Task: estimate the r²SCAN, Reuss's bound at 300 K result for Sr2FeSi2O7 (space group P-421m).
Answer: r2SCAN-calculated K_Reuss at 300 K 89.5 GPa

Task: estimate the r²SCAN+rVV10 result for vacancy-ordered double perovskite Cs₂SnBr₆ (space group Fm3̄m, No. 225).
Answer: density 4.58 g/cm³, E_hull (compound itself excluded from the hull) -88 meV per atom and E_coh 3.01 eV per atom

Task: estimate the r²SCAN+U result for double perovskite Ba2MgWO6 (space group Fm-3m) (temperature: 300).
Answer: four-phonon contribution to the total scattering rate of heat-carrying phonons at 300 K (BTE, r2SCAN+U) 6 % and MFP above which phonons contribute half of κL at 300 K from the Boltzmann transport equation with r²SCAN+U 37.7 nm

Task: estimate the DFT (r2SCAN) result for BiN (space group P6₃/mmc, No. 194).
Answer: magnetic moment 0.00 μB/atom

Q: What does DFT (r2SCAN) give for ScMg₄ (space group R3̄m, No. 166)?
A: The formation energy is 0.01 eV per atom.

Q: What does HSE06+D3 give for In₃AsSe₃ (space group R3m, No. 160)?
A: The volume per atom is 27.1 Å³ per atom.

Q: What does DFT (r2SCAN) give for LaIrAs (space group I4₁md, No. 109)?
A: The volume per atom is 22.2 Å³ per atom.

Task: estimate the DFT (r2SCAN) result for KGeI₃ (space group Pna2₁, No. 33).
Answer: electronic dielectric constant 5.29

Task: estimate the r²SCAN+rVV10 result for Cs3AgO (space group P63/mmc).
Answer: calculated lowest direct bandgap 1.72 eV

Q: What does DFT (PBEsol) give for Ag₂Te₃Se (space group P3̄m1, No. 164)?
A: The calculated energy gap is 0.00 eV.

Q: What does hybrid DFT (HSE06) give for GeNCl (space group Pca2₁, No. 29)?
A: The calculated lowest direct bandgap is 4.85 eV.

In experiments on UO3 (phase not stated), the density is 7.29 g/cm³ (288 to 298 K).
Task: estimate the r²SCAN+rVV10 result for UO₃ (space group Cmcm, No. 63).
Answer: density 8.30 g/cm³, E_hull (compound itself excluded from the hull) 101 meV per atom and E_coh 6.78 eV per atom

Task: estimate the hybrid DFT (HSE06) result for CuAsTe₂ (space group Cm, No. 8).
Answer: volume per atom 27.4 Å³ per atom

Task: estimate the hybrid DFT (HSE06) result for TlCuHfSe3 (space group Cmcm).
Answer: calculated lowest direct bandgap 1.28 eV

Q: What does rev-vdW-DF2 give for PbY₂Br₄Cl₄ (space group C2/m, No. 12)?
A: The formation energy is -1.87 eV per atom.

Q: What does DFT (PBEsol) give for Yb₂ReOs₃ (space group P6₃/mmc, No. 194)?
A: The volume per atom is 17.2 Å³ per atom.

Task: estimate the DFT (r2SCAN) result for LaLuSe₃ (space group Pnma, No. 62).
Answer: volume per atom 27.5 Å³ per atom

Q: What does DFT (r2SCAN) give for zircon-type YVO₄?
A: The energy released on reaction with ice is 0.00 eV per molecule.

Q: What does DFT (PBEsol) give for SrPdPtH₃ (space group I4mm, No. 107)?
A: The magnetic moment is 0.00 μB/atom.

Task: estimate the r²SCAN, of the electrons alone result for K₃SbS₄ (space group I4̄3m, No. 217).
Answer: birefringence Δn 0.000 and optical refractive index 1.951

Task: estimate the DFT (r2SCAN) result for RbMoSbO₆ (space group Ima2, No. 46).
Answer: volume per atom 15.3 Å³ per atom

Task: estimate the r²SCAN+D4 result for AlPBr4Cl4 (space group F-43m).
Answer: Cl EFG Vzz 32.41 10²¹ V/m², asymmetry parameter of the electric field gradient at the chlorine site 0.00, chlorine-35 nuclear quadrupole resonance (NQR) frequency 32.01 MHz and CQ(³⁵Cl) 64.02 MHz

Q: What does DFT (r2SCAN) give for stishovite (SiO2) (space group P42/mnm)?
A: The maximum eigenvalue of the hole effective-mass tensor is 1.83 m₀, the splitting between the top two valence bands at the VBM is 0.88 eV, the minimum energy separation to the next conduction band for states near the CBM is 1.11 eV and the closest approach in energy of the top valence band to the next lower band around the VBM is 0.80 eV.

Task: estimate the DFT (r2SCAN) result for ZnPt(CN)₄ (space group P4₂/mcm, No. 132).
Answer: density 3.14 g/cm³, E_hull (compound itself excluded from the hull) 225 meV per atom and E_coh 5.58 eV per atom

Task: estimate the r²SCAN+rVV10 result for CrSiSe₃ (space group R3̄, No. 148).
Answer: calculated energy gap 1.55 eV

Q: What does r²SCAN+rVV10 give for CsBi(SO₄)₂ (space group P3̄, No. 147)?
A: The magnetic moment is 0.00 μB/atom.

Task: estimate the DFT (r2SCAN) result for ScWTcOs (space group F4̄3m, No. 216).
Answer: calculated energy gap 0.00 eV

Task: estimate the r²SCAN, from the optical spectrum result for CaCu4Zn2 (space group I4/mmm).
Answer: conduction-electron plasma energy 5.78 eV

Q: What does DFT (r2SCAN) give for ScZrP (space group Pnma, No. 62)?
A: The density is 4.79 g/cm³, the E_hull (compound itself excluded from the hull) is 53 meV per atom, the E_coh is 5.53 eV per atom and the electronic density of states at the Fermi level N(EF) is 0.53 per eV per atom.

Task: estimate the r²SCAN+D4, averaged at 300 K result for BiCl₃ (space group P3̄1c, No. 163).
Answer: mean hole effective mass mh* 0.62 m₀

Task: estimate the r²SCAN+rVV10 result for Y₃Ge₂S₃ (space group I4/mmm, No. 139).
Answer: density 4.90 g/cm³, E_hull (compound itself excluded from the hull) -17 meV per atom, E_coh 5.62 eV per atom and electronic density of states at the Fermi level N(EF) 0.29 per eV per atom

Task: estimate the DFT (r2SCAN) result for Sc₂Zr₄TiIr₃ (space group P4/mbm, No. 127).
Answer: magnetic moment 0.00 μB/atom